r²SCAN gives AlGe2N3 in P3m1 a ΔE_f of -0.5 eV per atom.
r2SCAN+U predicts that CrCuO4Ti in P63 has a volume of 11 Å³/atom.
r2SCAN+rVV10 predicts that RuSbTe4 in P2/m has a ΔE_f of -0.2 eV per atom.
r²SCAN gives AlCHf in P3 a ΔE_f of -0.7 eV per atom.
r2SCAN+U gives Al6Ni2O11 in P-1 a bulk modulus B_0 of 217 GPa.
r²SCAN gives the (10-12) hexagonal GeMnNi surface a surface energy γ of 1.2 J m⁻².
DFT (r2SCAN) predicts that NiFeCrO4 in Imma (start: r²SCAN) has an energy gap E_g of the r²SCAN calculation used as input to G₀W₀ of 1.32 eV.
r²SCAN predicts that Fe3H2N3 in Cmcm has a maximum magnetic moment on an individual atom of 3.23 μ_B and a magnetic polarization J of 0.00 T.
r2SCAN+rVV10 predicts that the (100) As2O3 surface in P21 has a surface energy γ of 0.6 J m⁻².
r²SCAN predicts that t-HfO2 has a magnetic moment per atom of 0.0 μB/atom.
r²SCAN gives Au8Ti in I4/mmm a volume of 17 Å³/atom.
r²SCAN predicts that Li8Ni6O15Zn2 in I4/mmm has a G-modulus of 92.6 GPa and a Young's modulus of 230 GPa.